DFT results

Crystal  Space group  System  Functional  Remark  Result
otherwise H-covered Si(001)-(2×1) with SB steps (rebonded)  -  reaction Ge2H6(g) → GeH3* + GeH3* (dissociative adsorption) at two neighbouring rebonded atoms at a step's foot (bare Ge and bare Ge), A = 4.73 nm² per surface cell  r²SCAN+rVV10  not checked against measurements  energy of adsorption before reaction, with negative values for bound states -0.51 eV; energy of reaction, from isolated reactants to product -2.36 eV
the gas-phase reaction VH4 + NH3 → VH3(NH2) + H2  -  -  ωB97M-V//PBE0-D3(BJ)  not checked against measurements; the reactants first form a complex; the barrier from the reactants' complex may be much higher  enthalpy of activation at 298 K (one step, relative to separated reactants) -41.6 kJ mol⁻¹; single-step activation free energy from separated reactants at 298 K and 1 bar 0.0 kJ mol⁻¹; single-step activation free energy from separated reactants at 500 K and 1 bar 29 kJ mol⁻¹; single-step activation free energy from separated reactants at 700 K and 1 bar 57 kJ mol⁻¹
Al(111) with 0.9 F/nm² on the terrace  -  etch step *Al + *F → AlF(g) (the Al is an adatom, and takes F from the terrace), surface area of 1.10 nm² per cell  r²SCAN+rVV10  not checked against measurements; a higher saddle may lie on the way  barrier height 0.05 eV; Ea,rev (from the adsorbed products) 0.26 eV; largest cumulative energy rise from any state to a later one on the reaction and desorption pathway 1.21 eV
single gas-phase pair of neutral Zr and Lu atoms  -  lowest state found, E(AB) − E(A) − E(B)  scalar-relativistic LDA  not checked against measurements  interaction energy ΔE_int at 2.4 Å -2.689 eV
gaseous AsF  -  name: arsenic monofluoride  r²SCAN-D4//ωB97X-D3(BJ)  not checked against measurements  vertical ionization potential 9.55 eV; adiabatic ionisation energy 9.47 eV; vertical electron affinity (VEA) 0.87 eV; adiabatic EA 0.97 eV; vertical detachment energy of the anion 1.06 eV
hydrogen-terminated Si(001)-2×1 surface  -  neutral N atom on Si's site, in-plane supercell area of 2.36 nm²  r²SCAN+rVV10  includes a rearrangement of the surface; its k-points omit Γ, so the gap may be too wide; the dopant has lost some of that site's bonds  highest occupied level of the slab (with N in the second atomic layer, relative to vacuum) -4.69 eV; lowest unoccupied level of the slab (with N in the second atomic layer, relative to vacuum) -3.76 eV
InP (F-43m) with Sn on 6.25% of the In sites (1.2×10²¹ cm⁻³)  -  periodic array of neutral dopants, at the undoped r2SCAN+rVV10 lattice, no spin-orbit coupling  DFT (r2SCAN)  not checked against measurements; the sampled k-points may miss some valleys  penetration of the Fermi level into the conduction band of the impurity-free host with as many electrons in a uniform positive background 1.031 eV
amorphous InGaZnO4  -  Zn atom (bonded to 5 O; 3.95 Å from the defect) at an O vacancy holding one H (charge -1; as H on metal; the missing O was bonded to 1 In, 1 Ga and 2 Zn; nearest metals Ga at 1.7 Å, Zn at 2.0 Å, Zn at 2.4 Å, In at 3.1 Å and Ga at 3.2 Å)  DFT (r2SCAN)  such values missed their lab check; a learned potential made the glass; it may ionize in a larger cell; metals trap two of the electrons, and in HSE06 such forms are almost never as stable as charge +1  C_Q(⁶⁷Zn) 15.7 MHz; electric field gradient asymmetry parameter 0.57
gas-phase dissociative ionization e⁻ + TaCl5(NHMe2) → TaCl5 + HNMe2⁺ + 2 e⁻  -  -  PBE0-D3(BJ)//ωB97X-D3(BJ)  not checked against measurements  0 K thermochemical threshold energy 9.34 eV
wurtzite AlN  -  (0001) film at 0% biaxial strain, single domain  DFT (r2SCAN)  not checked against measurements  elastic stiffness C11 407 GPa; elastic stiffness C12 138 GPa; elastic stiffness C13 105 GPa; elastic stiffness C33 384 GPa; elastic stiffness C44 123 GPa
bixbyite diindium trioxide  Ia-3  Li dopant on an In site, charge -1, spin 1/2, on the In site with 6 O at a mean 2.19 Å, about C1 symmetry, nucleus: In with 6 O at 2.11 to 2.20 Å, 2.17 Å from the atom with the most spin  DD-PBE0 on HSE06 geometries  this charge is never the stable one  e²Qq/h of ¹¹⁵In -157 MHz; Voronoi spin population of the atom -0.009 electrons
polar o-phase (Pca21) HfO2 (001) film with 6 layers of metal ions and vacuum on both sides  -  polar axis c, 1×2 cell, with 2 × (OH⁻ added on the positive face and H⁺ added on the negative face), doped with 1 Nb for Hf and 1 N for O per 52 Å² cell, dopants in the outermost cation layer at the polarization's negative face  r²SCAN+rVV10  not checked against measurements  solution energy (taking up monoclinic NbON and giving off monoclinic HfO2) -0.584 eV per Nb
Si  Fd-3m  cleavage through a sheet of Te on Si sites in the (111) plane, 1.95 Te per nm² or 1 per 4 primitive cells of the plane, neutral cell, cut between atomic planes 2.36 Å apart  HSE06 on r²SCAN geometries  not checked against measurements; may depend on the slab's thickness; less certain, as the guest may lift the face's reconstruction  change in relaxed work of separation per Te atom (bulk-to-surface segregation energy, negative if embrittling) -3.08 eV; relative shift of the relaxed separation work from the pure-crystal value -31.5 %; energy per unit cross-sectional area to cleave into two relaxed surfaces 2.10 J/m²
solid Rh(C5H6ClO2)3 (C5H6ClO2 has SMILES CC(=O)C(Cl)=C(C)[O-])  -  molecular crystal, space group C2/c, 2 formula units per primitive cell, hypothetical packing copied from the Fe analogue  r²SCAN+rVV10//rev-vdW-DF2  the same calculation in rev-vdW-DF2 missed its lab check on differences between like compounds  static sublimation energy without vibrational contributions 153.5 kJ mol⁻¹; enthalpy of sublimation at 298 K, estimated as the static sublimation energy minus 2RT 148.5 kJ mol⁻¹
gas-phase reaction e + SiH2(OH2) → H2O⁺ + SiH2 + 2e  -  -  CCSD(T)//ωB97X-D3(BJ)  not checked against measurements  0 K thermochemical threshold energy 13.07 eV
NiAs2  Pbca  r2SCAN structure, axes a < b < c  LAK  -  areal ballistic conductance for transport normal to the (001) plane 0.115 ×10¹⁵ S/m²; areal ballistic conductance for transport normal to the (100) plane 0.0958 ×10¹⁵ S/m²; areal ballistic conductance for transport normal to the (010) plane 0.0996 ×10¹⁵ S/m²; areal ballistic conductance for transport normal to the (110) plane 0.0996 ×10¹⁵ S/m²; areal ballistic conductance for transport normal to the (101) plane 0.102 ×10¹⁵ S/m²; areal ballistic conductance for transport normal to the (011) plane 0.110 ×10¹⁵ S/m²